DFT results

## α-quartz silicon dioxide (P3₂21, No. 154), complex of a substitutional C impurity at the Si site and a substitutional Mg impurity at the Si site, charge -2, C1 symmetry, local vibrational mode: the 3rd highest of 4, in a phonon gap
DFT (r2SCAN) results
remark: its lab check passed, but had no case like this
ω_harm: 941 cm⁻¹
ω_harm (¹²C → ¹³C at the defect's C): 936 cm⁻¹

## Si (elemental silicon), complex of a C interstitial and a N interstitial, charge 0, Cs symmetry, local vibrational mode: the 2nd highest of 6, shared by the defect's N and C
RPBE at r²SCAN's lattice results
ω_harm (64-site cell, 1 k-point): 988 cm⁻¹